| compound | symmetry | system | theory | remark | result |
|---|---|---|---|---|---|
| tetragonal Ir₅Rh₄ | I4/mmm, #139 | - | DFT-HSE06 | - | near-Fermi-level density of states (DOS, window half-width ≈ 0.2 eV) 0.768 states/eV per atom |
| HfZrCN | I-4m2 | (100) surface, 6.9 Å film | DFT-r2SCAN | doubtful | near-Fermi-level density of states (DOS, window half-width ≈ 0.2 eV) 0.265 states/eV per atom |
| (100)-oriented orthorhombic Ag₃Sn surface | Imm2, #44 | t_film = 9.4 Å | DFT-PBEsol | doubtful | near-Fermi-level density of states (DOS, window half-width ≈ 0.2 eV) 0.458 states/eV per atom |
| (100)-oriented tetragonal CaAg₂Zn₂ surface | I4/mmm, #139 | t_film = 8.3 Å | DFT (LDA) | doubtful | near-Fermi-level density of states (DOS, window half-width ≈ 0.2 eV) 0.481 states/eV per atom |
| MnAu₃ | - | thin (100)-oriented layer, around 8 angstroms thick, outermost gold swapped out for palladium | WC | - | near-Fermi-level density of states (DOS, window half-width ≈ 0.2 eV) 0.338 states/eV per atom; DOS spin polarization near EF -2.73 %; maximum spin magnetic moment on a single atom 4.450 μ_B |
| cubic Zr₃Sn | Pm3̄m, #221 | - | v2-sregTM | - | near-Fermi-level density of states (DOS, window half-width ≈ 0.2 eV) 1.214 states/eV per atom; ⟨vF⟩ 2.930 10⁵ m/s |
| (100)-oriented tetragonal BaPdSn₃ surface | I4mm, #107 | t_film = 7.3 Å | BEEF-vdW | - | near-Fermi-level density of states (DOS, window half-width ≈ 0.2 eV) 0.531 states/eV per atom |
| (112̄0)-oriented rhombohedral PdAuBi₆ surface | R3̄, #148 | t_film = 7.0 Å | HISS | - | near-Fermi-level density of states (DOS, window half-width ≈ 0.2 eV) 0.222 states/eV per atom |
| UCuBi2 | P4/nmm | - | DFT-PBEsol | not the ground state | near-Fermi-level density of states (DOS, window half-width ≈ 0.2 eV) 2.155 states/eV per atom; DOS spin polarization near EF 85.84 %; maximum spin magnetic moment on a single atom 2.205 μ_B |
| tetragonal CrPd₄ | I4/m, #87 | - | DFT-HSE06 | not the ground state | near-Fermi-level density of states (DOS, window half-width ≈ 0.2 eV) 0.625 states/eV per atom; DOS spin polarization near EF 66.14 %; maximum spin magnetic moment on a single atom 3.671 μ_B |
| Pd3In2Sb | - | (110) film, about 12 Å thick (on the ordered crystal's own axes), with Tl for the outermost In | MS-PBEl | - | near-Fermi-level density of states (DOS, window half-width ≈ 0.2 eV) 0.451 states/eV per atom |
| Au3Cu | I4/mmm | (100) surface, 5.9 Å film | DFT (LDA) | doubtful | near-Fermi-level density of states (DOS, window half-width ≈ 0.2 eV) 0.313 states/eV per atom |
| (110)-oriented tetragonal WIr₂In surface | P4/mmm, #123 | t_film = 4.0 Å | DFT (LDA) | - | near-Fermi-level density of states (DOS, window half-width ≈ 0.2 eV) 0.879 states/eV per atom |
| rhombohedral FePbO₃ | R3̄, #148 | two-dimensional crystal, thickness of 2 layers | DFT (LDA) | - | near-Fermi-level density of states (DOS, window half-width ≈ 0.2 eV) 0.663 states/eV per atom; DOS spin polarization near EF -99.62 %; maximum spin magnetic moment on a single atom 1.713 μ_B |
| rhombohedral Co₂ZnSn₄ | R3̄m, #166 | - | DFT-r2SCAN | - | near-Fermi-level density of states (DOS, window half-width ≈ 0.2 eV) 0.463 states/eV per atom |
| LaTaSi₃ | - | thin (112̄0)-oriented layer, about 9 Å thick, orientation given in the ordered crystal's axes, with gallium in place of the outermost silicon | DFT-PBEsol | - | near-Fermi-level density of states (DOS, window half-width ≈ 0.2 eV) 0.616 states/eV per atom |
| orthorhombic Co₃Si | Pmmn, #59 | - | DFT-HSE06 | - | near-Fermi-level density of states (DOS, window half-width ≈ 0.2 eV) 0.205 states/eV per atom; DOS spin polarization near EF 17.82 %; maximum spin magnetic moment on a single atom 1.805 μ_B |
| (110)-oriented tetragonal Zr₂MnRh surface | P4/mmm, #123 | t_film = 6.8 Å | HISS | doubtful | near-Fermi-level density of states (DOS, window half-width ≈ 0.2 eV) 0.555 states/eV per atom |
| (100)-oriented tetragonal Hf₂WSi₂ surface | P4/mbm, #127 | t_film = 16.5 Å | rVV10 | - | near-Fermi-level density of states (DOS, window half-width ≈ 0.2 eV) 0.583 states/eV per atom |
| (100)-oriented monoclinic NbW₄ surface | C2/m, #12 | t_film = 13.0 Å | DFT-PBEsol | - | near-Fermi-level density of states (DOS, window half-width ≈ 0.2 eV) 0.611 states/eV per atom |
| monoclinic MgZnBi | C2/m, #12 | - | rVV10 | - | near-Fermi-level density of states (DOS, window half-width ≈ 0.2 eV) 0.281 states/eV per atom |
| Ti3In | Pmmn | - | MS-PBEl | - | near-Fermi-level density of states (DOS, window half-width ≈ 0.2 eV) 0.808 states/eV per atom |
| Zr₃NbPd₂ | - | thin (110)-oriented layer, ~10 Å thick ({110} of the parent cubic lattice), outermost Pd replaced by Pt | HISS | - | near-Fermi-level density of states (DOS, window half-width ≈ 0.2 eV) 0.748 states/eV per atom |
| Ag3Cu2Al2 | R3m | - | DFT-PBEsol | - | near-Fermi-level density of states (DOS, window half-width ≈ 0.2 eV) 0.290 states/eV per atom |